Computed values

When ordered AlP0.5Sb0.5 (R3m) (at a pressure of 3 GPa) is calculated with HSE06 hybrid DFT, the calculated energy gap is 0.99 eV.